a-HfO2 (6.7 OH/nm²), reaction O-H* + HfI4 → O-HfI3* + HI at a full inhibitor layer of acetylacetone (enol) (bound by Hacac + OH* → C5H7O2* + H2O; 3.3 per nm²), 1.19 nm² cell, gas at 10 Pa; transition-state theory on rev-vdW-DF2//r2SCAN+rVV10 (remark: not checked against measurements; a surface atom is drawn up, over an unknown barrier; an unconfirmed saddle; one patch of a glass that a learned potential made; with estimated vibrations); log10 of the net rate per site in s⁻¹, ignoring competing reactions (150 °C) -9.4; log10 of the net rate per site in s⁻¹, ignoring competing reactions (250 °C) -7.9; log10 of the net rate per site in s⁻¹, ignoring competing reactions (350 °C) -6.9
a-SiO2 (4.1 OH/nm²), reaction O-H* + MoCl5 → O-MoCl4* + HCl at a full inhibitor layer of dichlorodimethylsilane (bound by SiMe2Cl2 + H* → SiC2H6Cl* + HCl; 2.8 per nm²), 1.45 nm² cell, gas at 10 Pa; transition-state theory on HSE06-D3(BJ)//r2SCAN+rVV10 (remark: not checked against measurements; one patch of a glass that a learned potential made; the slab has a lower form; with estimated vibrations); log10 of the net rate per site in s⁻¹, ignoring competing reactions (250 °C) -8.4; log10 of the net rate per site in s⁻¹, ignoring competing reactions (400 °C) -7.0; log10 of the net rate per site in s⁻¹, ignoring competing reactions (550 °C) -6.1